First-principles data

HSE06 ΔSCF on r2SCAN+rVV10 geometries gives a Zn atom (bonded to 2 C, and to O and 2 Zn of the surface) of intact adsorbed ZnEt2 on hydroxylated (0001) slab of wurtzite ZnO (bridging OH: 5.6 nm⁻²) (adsorbed at an areal density of 0.92/nm²) (remark: not checked against measurements; the slab has an unscreened polarization field; at best metastable, as a reacted form is lower; a bond of the surface opens) a ΔBE of Zn 2p3/2 vs. 2-fold C-coordinated Zn in gas-phase Zn(C2H5)2 of -3.18 eV.